DFT results

At the PET-OMat-S (machine-learned potential) level, GeSi14C (P3m1) (under uniaxial strain of -0.8% in the [11-20] direction) shows an energy relative to the unstrained cell of 0.628 meV/atom and a uniaxial stress, positive in tension of -1.230 GPa.